First-principles data

crystal  symmetry  system  method  remark  result
β-tridymite SiO<sub>2</sub>  P6<sub>3</sub>/mmc  under uniaxial strain of -1.2% in the [11-20] direction  GGA-PBEsol  doubtful  hole mass (harmonic mean over directions) 1.440 m_e
TaVN2  P3m1  at 4.5 GPa  GGA-PBEsol  -  calculated band gap 0.00 eV
SrNbO3  I4/mcm  -  GGA-PBE  -  density of states within about 0.2 eV of the Fermi level 0.262 states/eV per atom
IrAg  Cmmm  -  GGA-PBEsol  -  volume 15.4 Å³/atom
rhombohedral Pb<sub>2</sub>STe  R-3m  ε<sub>biax</sub> = +0.5% in the (11-20) plane  GGA-PBEsol  -  calculated band gap 0.37 eV
HFeSe2  Cmcm  -  TPSS  doubtful: it includes the strain energy of another functional's geometry  energy of formation 0.01 eV/atom
sarcopside-type Ni<sub>3</sub>P<sub>2</sub>O<sub>8</sub>  P2<sub>1</sub>/c  9 GPa  r²SCAN  -  net moment 0.46 μB/atom
CdMnS2  P3m1  -  GGA-PBE  not the ground state; doubtful: it includes the strain energy of another functional's geometry  energy relative to the Cm structure 9.13 meV/atom
rhombohedral SnTi<sub>2</sub>CdO<sub>6</sub>  R3  -  LAK  doubtful: it includes the strain energy of another functional's geometry  energy of formation -2.54 eV/atom
orthorhombic Al<sub>3</sub>YSb<sub>4</sub>  Pmm2  -  GGA-PBEsol  doubtful: it relaxed to a cell whose proportions differ from the given one's by over 8%  energy of formation -0.06 eV/atom
Cd2SeTe  P4/mmm  at 1.5 GPa  LDA  -  bulk modulus 75 GPa
hexagonal MoSSe  P-6m2  -  PBE+D3(BJ)  -  volume 18.4 Å³/atom
rhombohedral ZnHgTe<sub>2</sub>  R3m  -  PBE+D4  -  lowest optical phonon at the zone centre (negative if imaginary) 44.44 cm⁻¹
rhombohedral SnAl<sub>2</sub>BaO<sub>6</sub>  R32  -  MACE-MPA-0 (machine-learned potential)  -  volume 11.6 Å³/atom
rhombohedral LaAs<sub>2</sub>FeO<sub>6</sub>  R3m  -  GGA-PBEsol  doubtful  hole mass (harmonic mean over directions) 1.091 m_e
monoclinic HfGeSi<sub>2</sub>O<sub>8</sub>  Pm  ε<sub>biax</sub> = +1.5% in the (010) plane  GGA-PBEsol  -  volume 9.6 Å³/atom